Computed values

Calculations on Ba$_{2}$CuNi$_{3}$P$_{8}$ (space group P-4m2) (-3.6% [110] uniaxial strain, lateral dimensions fixed) with PET-MAD-S 1.6 (machine-learned potential) yield a strain energy of 12.39 meV atom⁻¹ and a uniaxial normal stress (compression negative) of -6.324 GPa.
Calculations on Nb$_{6}$Cr$_{2}$Sn (space group Imm2) (under biaxial strain of -3% in the (001) plane) with PET-MAD-S 1.6 (machine-learned potential) yield a strain energy of 20.88 meV atom⁻¹ and an average in-plane stress (σ$_{xx}$ + σ$_{yy}$)/2 (tensile > 0) of -6.923 GPa.
Calculations on GeI3 (space group R-3) (+3% biaxial strain in the (10-10) plane) with PET-OMAD-S+D3(BJ) (machine-learned potential) yield a strain energy of 4.906 meV atom⁻¹ and an average in-plane stress (σ$_{xx}$ + σ$_{yy}$)/2 (tensile > 0) of 0.660 GPa.
Calculations on U3O8 (space group Cmmm) (+2.25% biaxial strain in the (010) plane, other dimensions held) with CHGNet 0.3.0 (machine-learned potential) yield a strain energy of 16.16 meV atom⁻¹ and an average in-plane stress (σ$_{xx}$ + σ$_{yy}$)/2 (tensile > 0) of 7.642 GPa.